[LAK on r2SCAN geometries] amorphous InGaZnO4 (cooled at 270 K/ps), Ga atom (bonded to 4 O; 2.52 Å from the defect) at an O vacancy (charge +2; the missing O was bonded to 1 Ga and 2 Zn; nearest metals Zn at 2.2 Å, Zn at 2.4 Å, Ga at 2.5 Å, Ga at 2.7 Å and Ga at 2.7 Å) (remark: such values missed their lab check; a learned potential made the glass; includes a lasting rearrangement of the glass): ⁷¹Ga quadrupole coupling constant (C_Q) = 26.4 MHz